r2SCAN+U+rVV10 run on monoclinic MnCuCl₆ (C2/m) finished: conduction-band effective mass = 4.40 m_e